Simulation summary

r2SCAN meta-GGA gives AgPdSc (010) (#63) (13.7 Å thick) a computed bandgap energy of 0.00 eV.

DFT (PBEsol) predicts that CuMnPt3 (001) (#63) (3.9 Å thick) (remark: not the ground state) has a net spin moment of 0.88 μB per atom.

HSE06+D3 predicts that BiBrILaO2 (#44) has a density ρ of 6.631 g cm⁻³, a ⟨dNN⟩ of 2.668 Å, a lattice parameter a of 5.669 Å, a cell length b of 5.677 Å, a cell parameter along the c axis of 18.26 Å and an average nearest-neighbor distance around I (CN = 17) of 3.855 Å.

HSE06 hybrid DFT predicts that the (110) surface of wolframite-type ScTaO4 (P2/c) (7.3 Å film) has a computed minimum vertical band gap of 5.121 eV.

r2SCAN meta-GGA predicts that F on the C site (next to 2 Hf, 1 Mo and 3 Zr) in C4HfMoZr2 (#2) (1 out of 16) has a lattice parameter a of 3.268 Å, a cell length b of 5.632 Å, a cell parameter along the c axis of 5.635 Å, a ⟨d⟩ from the doped site to its 6 NNs of 2.473 Å and a ΔV/V (per-atom volumes) of 1.166 %.

SOGGA predicts that ordered Ta0.75Nb0.25Ru (#123) has a DOS within ~0.4 eV of EF of 0.826 states/eV per atom.

DFT (PBEsol) gives a neutral Ni-site vacancy (site 1 of 2) in Al3CuNi2 (#11) (24-atom host supercell) a DOS within ~0.4 eV of EF of 0.303 states/eV per atom.

HSE06 hybrid DFT gives Al on the Ti site (site 2 of 2) in N2PbTi4Zn (#187) (1 out of 16) (remark: doubtful: it includes the strain energy of another functional's geometry) a substitution energy E_sub of 2.28 eV.

HSEsol gives the (010) surface of Y6P5As (C2/m) (17.9 Å film) a workfunction of 3.94 eV.

N12 gives Li2RaS4Si (100) (#121) (16.5 Å thick) an EA of 2.78 eV.

DFT (PBEsol) predicts that Cl3CoK (10-10) (#194) (17.7 Å thick) has a workfunction of 4.67 eV.

MACE-MPA-0 (machine-learned potential) predicts that the (001) surface of SrLa2SnO6 (P21/c) (9.0 Å film) has a γ_surf of 0.79 J/m^2.

DFT (PBEsol) predicts that Sb substituting for Sn in La3RhAl3Sn2 (P31m) (1 in 6) has a DOS within ~0.4 eV of EF of 0.487 states/eV per atom.

r²SCAN+SOC gives a neutral Si-site vacancy (next to 3 C and 1 Ge) in C3GeSi4 (#31) (32-atom simulation cell, with respect to the elemental phases) (remark: doubtful: it includes the strain energy of another functional's geometry) a formation energy E_f of 0.60 eV.

r2SCAN meta-GGA gives N5NbV3 (#8) a DOS within ~0.4 eV of EF of 0.414 states/eV per atom and an excess enthalpy over a mechanical mixture of I4/m Nb4N5 and I4/m V4N5 of 19.27 meV atom⁻¹.

HSE06 hybrid DFT gives h-yttrium indate (remark: doubtful: it includes the strain energy of another functional's geometry) a formation energy per atom of -2.69 eV/atom.

HSE06 hybrid DFT gives AlGaN4Zn3 (#9) a computed largest gap near EF of 2.010 eV and a computed HOMO-LUMO gap of 2.010 eV.

HSE06 hybrid DFT gives In on the Si site (8-fold site) in BaPd6Si4 (#187) (1 out of 12) a DOS within ~0.4 eV of EF of 0.312 states/eV per atom.

r²SCAN+D3(BJ) predicts that Ag on the Zn site (next to 4 Al, 4 Ta and 4 Zn) in Al3Ta2Zn3 (#47) (1 out of 12) has a DOS within ~0.4 eV of EF of 0.269 states/eV per atom.

AM05 gives Sn substituting for Nb (site 1 of 2) in Nb2WMo4 (R3m) (1 in 8) a DOS within ~0.4 eV of EF of 0.553 states/eV per atom.

HSE12s predicts that Pd on the Pt site in AlCoPtTi (#160) (1 out of 8) has a computed largest gap near EF of 0.297 eV, a computed HOMO-LUMO gap of 0.297 eV, a net μ_spin per cell of 0.000 μ_B and a maximum spin magnetic moment on a single atom of 1.955 μ_B.

r2SCAN meta-GGA predicts that Al on the Ga site (12-fold site) in Cu4Ga6Y (#187) (1 out of 18) has a lattice parameter a of 7.071 Å, a cell parameter along the c axis of 3.965 Å, a ⟨d⟩ from the doped site to its 12 NNs of 2.812 Å and a ΔV/V (per-atom volumes) of -0.120 %.

r2SCAN meta-GGA predicts that C on the N site (6-fold site) in HfN2Zn (#156) (1 out of 18) (remark: doubtful: the moment doesn't fit the electron count, so bands are partly filled on this k-mesh) has a net μ_spin per cell of 0.852 μ_B and a maximum spin magnetic moment on a single atom of 0.226 μ_B.

rVV10 predicts that Hf3S2SeTe3 (#157) has a computed bandgap energy of 0.00 eV.